Computed values

At the r2SCAN level, PtNi3Si4 (space group Pm) (+1.5% uniaxial strain along [010]) shows an electronic density of states near the Fermi level (within about 0.2 eV) of 0.268 states/eV per atom.
According to PBEsol, Ga2 P1 Sb1 (space group P3m1, no. 156) (on the lattice of In2PSb) has an electronic density of states near the Fermi level (within about 0.2 eV) of 0.109 states/eV per atom.
At the PBE level, Hf2 N4 Ru1 Zr1 (space group Pmmm, no. 47) (+1.6% biaxial strain in the (001) plane) shows an electronic density of states near the Fermi level (within about 0.2 eV) of 0.347 states/eV per atom, a strain energy of 8.419 meV/atom and a direction-averaged in-plane stress σ_ip (positive for tension) of 7.377 GPa.
At the RPBE level, Ge1 Ni2 Si1 (space group Pmm2, no. 25) shows an electronic density of states near the Fermi level (within about 0.2 eV) of 0.324 states/eV per atom and a ⟨v_F⟩ of 5.663 10⁵ m/s.